Computed values

We ran HSE06 on MgZn3SeTe3 (R3m) (on the lattice of MgCd3SeTe3) and found that its calculated band gap is 1.69 eV.

When Al2BInP4 (Imm2) is calculated with LDA, the calculated band gap is 0.00 eV.

When I4LiY (C2/m) is calculated with HSE06+D3, the calculated band gap is 2.28 eV.

When BiSb3S3Te3 (Imm2) (at 2 GPa) is calculated with HSE06, the calculated band gap is 0.00 eV.

When AgGaSc (P-6m2) is calculated with HSE06, the calculated band gap is 0.00 eV.

We ran HSE06 on AgAuGa4Pt2 (Pm) (-1% (010) biaxial strain) and found that its calculated band gap is 0.00 eV.

We ran SOGGA on Ag5InF8 (C2/m) and found that its calculated band gap is 0.31 eV.

When Mg2Pd3Pt9Sc2 (Cm) (Cm site ordering, fraction of unlike pairs = 42%) is calculated with HSE06, the calculated band gap is 0.00 eV.

When ordered Hg0.2Mg0.8S (I-4) (uniaxial [110] strain of +3%) is calculated with HSE12, the calculated band gap is 3.69 eV.

When UIr2Si2 (I4/mmm) is calculated with HSE06, the calculated band gap is 0.00 eV. When UIr2Si2 (CaBe2Ge2 type, P4/nmm) is measured, the band gap is 0 eV (a metal, no gap).

When Ag5AlMn (P4/mmm) is calculated with HSE06, the calculated band gap is 0.00 eV.

When AlNaSe4Zn2 (I-42m) is calculated with r²SCAN, the calculated band gap is 2.16 eV.

When Pb4S2Se3Sn (R-3m) is calculated with HSE06, the calculated band gap is 0.55 eV.

We ran HSE06 on Ag2Al2S2TeSe (P1) (P1 order with 58% unlike pairs) and found that its calculated band gap is 1.19 eV.

We ran MS-PBEl on TaVNi12In2 (I4/mmm) and found that its calculated band gap is 0.00 eV.

When Ge2W (I4/mmm) is calculated with HSE06, the calculated band gap is 0.00 eV.